{"compound": "AlBr₃/W(110)", "method": "detailed balance with unit sticking on optB88-vdW//rev-vdW-DF2", "remark": "the same calculation in rev-vdW-DF2 missed its lab check on binding energies; a pose with a barely broken bond is lower; some starts fell apart, so it may be short-lived", "base-10 logarithm of the desorption rate constant in s⁻¹ at 200 °C": -11.4, "base-10 logarithm of the desorption rate constant in s⁻¹ at 300 °C": -6.6, "base-10 logarithm of the desorption rate constant in s⁻¹ at 400 °C": -3.3}